compound & space group & case & method & result & experiment \\
\hline
UB12 & Fm-3m & (111) surface, ending in 6 B over 3 B & DFT-r2SCAN & electron work function 6.29 eV & UB12 (Fm-3m): work function = 2.96 eV (298 K) \\
(101) In$_{2}$MoO$_{6}$ surface & P4$_{2}$/mnm & InO-terminated, with O beneath & DFT-r2SCAN & mean tensile surface stress (τ$_{11}$ + τ$_{22}$)/2 -2.9 N/m & - \\
(010) CaLa$_{2}$TiO$_{6}$ surface & P2$_{1}$/c & O-terminated, with O and LaO beneath & DFT-r2SCAN & energy of occupied surface states above the valence band maximum 0.37 eV; mean tensile surface stress (τ$_{11}$ + τ$_{22}$)/2 0.8 N/m & - \\
(101) Zr$_{5}$AlSn$_{2}$ surface & I4/mcm & Zr-terminated, with Sn beneath & DFT-r2SCAN & Δz of surface Zr (positive away from the slab center) -0.31 Å & - \\